Simulation summary

r2SCAN+D3(BJ) gives a Cs substitutional on Ba (CsBa) in Ba<sub>2</sub>Se<sub>3</sub> (#36) (on 1 of 12 sublattice sites) a substitution energy E<sub>sub</sub> of 2.83 eV.
PET-OMat-S (machine-learned potential) gives Sb substituting for Sn (11-fold site) in LaRhSn5 (P4/mmm) (1 in 20) a substitution energy E<sub>sub</sub> of 0.29 eV.
r2SCAN gives a W substitutional on Ni (WNi) in CaF2-type nickel disilicide (on 1 of 16 sublattice sites) a substitution energy E<sub>sub</sub> of 1.95 eV.
vdW-DF3-opt1 predicts that a Mg substitutional on Pd (MgPd) in NiAs-type palladium monotelluride (on 1 of 16 sublattice sites) has a substitution energy E<sub>sub</sub> of -0.74 eV.